Computed values

Ta2Nb2Pt (Cm) | optB88-vdW | D(E) averaged from about 0.4 eV below to about 0.4 eV above E_F 0.870 states/eV per atom
orthorhombic Hf1 Ni2 Ti1 W2 (Imm2) | HSE06 | D(E) averaged from about 0.4 eV below to about 0.4 eV above E_F 0.700 states/eV per atom | shear modulus (VRH average) 74.26 GPa | Young's modulus (Voigt–Reuss–Hill average) 198.5 GPa | ω_max(Γ) of the simulation cell 304.6 1/cm | VRH Poisson's ratio 0.337 | longitudinal sound speed in the polycrystalline material 4.849 km/s
SrZnCdGeSi (C2) | r2SCAN+SOC | D(E) averaged from about 0.4 eV below to about 0.4 eV above E_F 0.211 states/eV per atom
orthorhombic Al3 Co4 Ge1 (Pmmm) | HSE06 | D(E) averaged from about 0.4 eV below to about 0.4 eV above E_F 0.284 states/eV per atom | spin polarisation in the vicinity of the Fermi level 3.57 % | maximum atom-resolved spin moment 0.925 μB
trigonal C6 Si4 Ta1 Ti1 (P3m1), +1.2% biaxial strain in the (10-10) plane | HSE06 (remark: doubtful: the average over energy may be far from the value at the Fermi level itself, and can even change the other way) | D(E) averaged from about 0.4 eV below to about 0.4 eV above E_F 0.146 states/eV per atom
hexagonal manganese diphosphide (P6/mmm) | LDA (remark: not the ground state; doubtful: it relaxed to a cell whose proportions differ from the given one's by over 8%) | D(E) averaged from about 0.4 eV below to about 0.4 eV above E_F 0.970 states/eV per atom | maximum atom-resolved spin moment 2.253 μB
monoclinic B2 Fe2 Ni1 (P2/m) | PBEsol+SOC | D(E) averaged from about 0.4 eV below to about 0.4 eV above E_F 0.950 states/eV per atom | maximum atom-resolved spin moment 1.531 μB | magnitude of the largest atomic orbital magnetic moment 0.027 μB
tetragonal Hf1 N4 W4 Zr3 (I4mm) | OFR2 | D(E) averaged from about 0.4 eV below to about 0.4 eV above E_F 0.426 states/eV per atom
tetragonal Sn1 Ti1 Zr2 (P4/mmm) | HSE06 | D(E) averaged from about 0.4 eV below to about 0.4 eV above E_F 0.902 states/eV per atom | ω_max(Γ) of the simulation cell 215.1 1/cm
orthorhombic As1 Ca2 Cu2 Sb1 (Amm2) | r2SCAN | D(E) averaged from about 0.4 eV below to about 0.4 eV above E_F 0.219 states/eV per atom
orthorhombic N1 Ru2 (Pnnm) | r2SCAN+SOC | D(E) averaged from about 0.4 eV below to about 0.4 eV above E_F 0.832 states/eV per atom
D019 titanium trialuminide | r2SCAN | D(E) averaged from about 0.4 eV below to about 0.4 eV above E_F 0.529 states/eV per atom | ω_max(Γ) of the simulation cell 365.5 1/cm
HfScAu8Zn2 (P-1) | r2SCAN+D3(BJ)+SOC | D(E) averaged from about 0.4 eV below to about 0.4 eV above E_F 0.329 states/eV per atom
monoclinic O8 P2 Sr1 Ta1 (C2/m), +1% biaxial strain in the (001) plane | HSE06 | D(E) averaged from about 0.4 eV below to about 0.4 eV above E_F 0.168 states/eV per atom | strain energy 0.863 meV/atom | average in-plane stress (tensile positive) 0.972 GPa
hexagonal Al9 Ni2 Sr1 (P6/mmm) | HSE06 | D(E) averaged from about 0.4 eV below to about 0.4 eV above E_F 0.289 states/eV per atom
trigonal N6 Nb1 Ti2 Zr3 (P3m1) | LDA (VWN) | D(E) averaged from about 0.4 eV below to about 0.4 eV above E_F 0.395 states/eV per atom
tetragonal Hf3 Nb5 Ru4 (I4/mmm), +1% uniaxial strain along [001] | LDA | D(E) averaged from about 0.4 eV below to about 0.4 eV above E_F 0.834 states/eV per atom
tetragonal Mg1 Pd2 Zr1 (I4/mmm) | HISS | D(E) averaged from about 0.4 eV below to about 0.4 eV above E_F 0.501 states/eV per atom
triclinic Mo4 Nb1 (P1̄) | r2SCAN+SOC | D(E) averaged from about 0.4 eV below to about 0.4 eV above E_F 0.493 states/eV per atom
Sr2AgAuCu2Si4 (C222) | r2SCAN | D(E) averaged from about 0.4 eV below to about 0.4 eV above E_F 0.307 states/eV per atom | shear modulus (VRH average) 51.95 GPa | Young's modulus (Voigt–Reuss–Hill average) 130.6 GPa | ω_max(Γ) of the simulation cell 370.0 1/cm | ΔE_mix vs. I4̄m2 SrAuCuSi₂ and I4̄m2 SrAgCuSi₂ -1.013 meV/atom | VRH Poisson's ratio 0.257
rhombohedral Bi1 Ga1 Ge3 Te6 (R3m) | LDA | D(E) averaged from about 0.4 eV below to about 0.4 eV above E_F 0.331 states/eV per atom
monoclinic C4 Ge1 Si4 Sn1 (Cm) | r2SCAN | D(E) averaged from about 0.4 eV below to about 0.4 eV above E_F 0.082 states/eV per atom | ω_max(Γ) of the simulation cell 841.2 1/cm | ΔE_mix vs. Imm2 SnSi₄Ge₅ and Imm2 SnSi₄C₅ 207.1 meV/atom
L10 CoFe (P4/mmm) | LDA | D(E) averaged from about 0.4 eV below to about 0.4 eV above E_F 1.851 states/eV per atom | maximum atom-resolved spin moment 1.985 μB; vs experimental value: CoFe (Pm-3m): ordered moment 2.9 μB (for Fe, ordered alloy, neutron diffraction and magnetometer)
rock-salt titanium(IV) carbide | BLYP | D(E) averaged from about 0.4 eV below to about 0.4 eV above E_F 0.161 states/eV per atom